formula; functional; remark; lg(k∞/s⁻¹) at T = 400 °C
gas-phase reaction InMe2(StBu) → InMe2(SH) + Me2C=CH2; transition-state theory on PBE0-D3(BJ); not checked against measurements; -2.6